Calculations on an isolated sheet of GeBiSbTe₄ (+1.5% uniaxial strain along the shortest lattice vector) with DFT (PBE) yield a strain energy Es of 1.181 meV atom⁻¹ and a uniaxial membrane stress (negative in compression) of 1.173 N/m. Calculations on a sheet of SbP (+3% biaxial strain in its plane) with PET-OMat-S (machine-learned potential) yield a strain energy Es of 12.89 meV atom⁻¹ and a mean in-plane stress (σxx + σyy)/2 (negative in compression) of 1.325 N/m. With MACE-MPA-0 (machine-learned potential), we obtain for ZrTi2N3 [Immm] (-3% biaxial strain in the (001) plane) a strain energy Es of 27.83 meV atom⁻¹ and an average in-plane stress (tensile positive) of -14.71 GPa. With PET-MAD-S 1.6 (machine-learned potential), we obtain for monoclinic Y₂Tl₂S₃O [Pm] ((001)-plane biaxial strain: +2%, cell clamped out of plane) a strain energy Es of 12.81 meV atom⁻¹ and an average in-plane stress (tensile positive) of 2.454 GPa.